{"formula": "hexagonal Co₄NbTa", "sg": "P6̄m2, #187", "case": "neutral vacancy on the Co sublattice (site 3 of 3), 36-atom cell", "xc": "r2SCAN meta-GGA", "density of states within about 0.4 eV of the Fermi level [states/eV per atom]": 1.150, "spin polarisation near the Fermi level [%]": -14.44, "net spin moment of the cell [μB]": 41.98, "largest spin moment on one atom [μB]": 1.804}
{"formula": "monoclinic AlIn₂", "sg": "C2/c, #15", "case": "Cd on the Al site, 1 in 8", "xc": "DFT (PBEsol)", "remark": "doubtful", "density of states within about 0.4 eV of the Fermi level [states/eV per atom]": 0.407}
{"formula": "orthorhombic Cs₂Ga₃", "sg": "Fmmm, #69", "case": "neutral vacancy on the Ga sublattice (4-fold site), 30-atom cell, Cs-rich", "xc": "HSE06 hybrid DFT", "remark": "doubtful: it includes the strain energy of another functional's geometry", "formation energy [eV]": 1.2}
{"formula": "tetragonal CdHgTe₄Zn₂", "sg": "P4̄m2, #115", "case": "Se on the Te site (next to 2 Hg and 2 Zn), 25% Se", "xc": "HSE06 hybrid DFT", "computed widest gap near the Fermi level [eV]": 1.150, "computed gap between filled and empty levels [eV]": 1.150}
{"formula": "MgNi₅", "case": "(010) film, about 11 Å thick, with Au for the outermost Ni", "xc": "r2SCAN meta-GGA", "density of states within about 0.2 eV of the Fermi level [states/eV per atom]": 0.684, "spin polarisation near the Fermi level [%]": -50.90, "largest spin moment on one atom [μB]": 0.639}
{"formula": "CdZn4Te5", "sg": "Cm", "case": "(010) surface, 4.3 Å film", "xc": "HSE06 hybrid DFT", "computed smallest direct gap [eV]": 3.107}
{"formula": "Mg3Pt4Zn", "sg": "I4/mmm", "case": "neutral Mg-on-Zn antisite, 32-atom cell", "xc": "HLE17", "density of states within about 0.4 eV of the Fermi level [states/eV per atom]": 0.235}
{"formula": "monoclinic GaInS₂Se", "sg": "Cm, #8", "case": "(010) face, 5.7 Å film", "xc": "r2SCAN meta-GGA", "surface energy [J/m²]": 0.4}